Calculated properties

compound	space group	method	energy of formation [eV/atom]
Pr$_3$Lu$_2$Au$_4$	P6$_3$/mcm, hexagonal	r2SCAN	-0.72
CsAlSi	P4/nmm, tetragonal	r2SCAN	-0.12